DFT results

low-density amorphous InGaZnO4 (5.53 g/cm³), O atom (bonded to 1 In and 2 Ga; 2.76 Å from the defect) at an O vacancy (charge 0; the missing O was bonded to 2 In, 1 Ga and 1 Zn; nearest metals Ga at 1.4 Å, Zn at 1.6 Å, In at 2.5 Å, In at 2.9 Å and Ga at 3.1 Å)
functional: HSE06 on r²SCAN geometries
remark: such values missed their lab check; a learned potential made the glass
¹⁷O quadrupolar coupling constant C_Q: 5.82 MHz